DFT results

| Formula | Space group | Method | Lattice vibrational free energy at 50 K [meV per atom] | Lattice vibrational free energy at 100 K [meV per atom] | Lattice vibrational free energy at 200 K [meV per atom] | Lattice vibrational free energy at 298 K [meV per atom] | Lattice vibrational free energy at 600 K [meV per atom] | Lattice vibrational free energy at 1000 K [meV per atom] |
|---|---|---|---|---|---|---|---|---|
| grumiplucite (Bi₂HgS₄) | C2/m, no. 12 | r2SCAN+rVV10 | 28 | 21 | -3 | -38 | -190 | -449 |
| ScB₄ | P4/mbm, no. 127 | DFT (r2SCAN) | 108 | 107 | 102 | 93 | 35 | -92 |
| Sr₂NdBiO₆ | P2₁/c, no. 14 | DFT (r2SCAN) | 50 | 48 | 34 | 12 | -95 | -295 |
| Ba₂CaAl₂P₄ | C2/m, no. 12 | r2SCAN+rVV10 | 39 | 35 | 19 | -7 | -128 | -348 |
| MgPdTeO₆ | P-31c, no. 163 | DFT (r2SCAN) | 77 | 76 | 70 | 57 | -16 | -166 |
| Y₃ScS₆ | P2₁/m, no. 11 | DFT (r2SCAN) | 38 | 35 | 21 | -4 | -123 | -338 |
| Sr₄Sb₆O₁₉ | I23, no. 197 | DFT (r2SCAN) | 68 | 67 | 57 | 41 | -46 | -216 |
| MgCd2Te3 | Cc | r2SCAN+rVV10 | 21 | 13 | -16 | -57 | -226 | -509 |
| CaSnS₂F | P4/nmm, no. 129 | r2SCAN+rVV10 | 37 | 34 | 18 | -8 | -129 | -349 |
| BaPtRhO₆ | P312, no. 149 | DFT (r2SCAN) | 64 | 61 | 50 | 31 | -62 | -242 |
| Ba₂Cu₃O₅ | Immm, no. 71 | DFT (r2SCAN) | 45 | 42 | 28 | 5 | -107 | -313 |
| NaAl(CO₃)(OH)₂ | Imma, no. 74 | DFT (r2SCAN) | 142 | 141 | 135 | 124 | 64 | -62 |
| PtTe | R-3m | r2SCAN+rVV10 | 22 | 16 | -10 | -47 | -205 | -474 |
| Sr₂Bi | I4/mmm, no. 139 | r2SCAN+rVV10 | 13 | 4 | -30 | -76 | -262 | -570 |
| PdPtF₆ | R-3, no. 148 | DFT (r2SCAN) | 54 | 52 | 39 | 18 | -85 | -279 |
| RuO(PO₄) | C2/c, no. 15 | DFT (r2SCAN) | 90 | 89 | 83 | 70 | 0.0 | -144 |
| CuGaRhO₄ | P4₁22, no. 91 | DFT (r2SCAN) | 67 | 66 | 57 | 41 | -42 | -209 |
| NiRhP | P4/nmm, no. 129 | DFT (r2SCAN) | 43 | 41 | 28 | 5 | -106 | -311 |
| SrSn4(PO4)6 | R-3 | DFT (r2SCAN) | 92 | 91 | 82 | 68 | -7 | -157 |
| K₃Ag₃As₂ | R-3m, no. 166 | r2SCAN+rVV10 | 19 | 12 | -16 | -56 | -223 | -504 |
| CoMnO₃ | R-3, no. 148 | r2SCAN+U | 74 | 73 | 67 | 54 | -19 | -171 |
| BaPtF | R-3m, no. 166 | DFT (r2SCAN) | 24 | 19 | -5 | -41 | -193 | -455 |
| edgarbaileyite (Hg₆Si₂O₇) | - | DFT (r2SCAN) | 58 | 53 | 34 | 6 | -115 | -331 |
| AuTiF₆ | P-1, no. 2 | r2SCAN+U+rVV10 | 50 | 47 | 31 | 7 | -105 | -312 |